Computed values

SnPtS4 [Pma2]; MVS; hole effective mass mh* harmonically averaged over directions 0.995 m_0
C6Cl6 [P2_1/c, #14], +1% biaxial strain in (100), no Poisson relaxation; LDA (remark: doubtful); hole effective mass mh* harmonically averaged over directions 3.585 m_0
Cs2CAs2 [I4/mmm, #139]; r²SCAN; hole effective mass mh* harmonically averaged over directions 1.008 m_0; optical transition energy (median) 2.967 eV
SnGeO3 [Cmcm, #63]; AM05 (remark: doubtful); hole effective mass mh* harmonically averaged over directions 0.629 m_0
C10H2F4O2Te [P-1, #2]; rVV10 (remark: doubtful); hole effective mass mh* harmonically averaged over directions 5.072 m_0
TaScO4 [P2_1, #4], shear strain of +1.5% between the [100] and [010] directions; rev-vdW-DF2 (remark: doubtful: the cell may not be fully relaxed); hole effective mass mh* harmonically averaged over directions 2.916 m_0
ScMg2SbO6 [R3, #146]; BEEF-vdW; hole effective mass mh* harmonically averaged over directions 2.773 m_0; Hill-averaged shear modulus GH 88.94 GPa; Young's modulus (Voigt–Reuss–Hill average) 223.5 GPa; C11 281.2 GPa; C12 106.2 GPa
Pb2SrTe3 [P-3m1, #164], using the SrSn2Te3 cell parameters; r²SCAN; hole effective mass mh* harmonically averaged over directions 0.232 m_0; Hill-averaged shear modulus GH 25.70 GPa; Young's modulus (Voigt–Reuss–Hill average) 65.33 GPa; C11 79.72 GPa; C12 23.62 GPa